| Crystal | Case | Functional | Remark | Result |
|---|---|---|---|---|
| polar orthorhombic (Pca21) HfO2 with Sc on 6.25% of the cation sites and compensating vacancies on 1.56% of the O sites | (111) film at -2% biaxial strain, one quasi-random Hf30Sc2O63 cell, single domain, axis 1 the long one and 3 along the polarization as counted from fluorite | DFT-r2SCAN | not checked against measurements | stiffness tensor element c44 93 GPa; stiffness tensor element c55 95 GPa; stiffness tensor element c66 134 GPa |
| GaN (gallium mononitride) | H–Sn defect pair (H_i–Sn_Ga), charge 0, atom: N with 4 Ga at 1.92 to 1.97 Å, 2.3 Å from the defect | PBEsol ΔSCF on r2SCAN geometries | such values missed their lab check | N 1s core-level shift (CLS) referenced to the ideal bulk crystal -0.25 eV |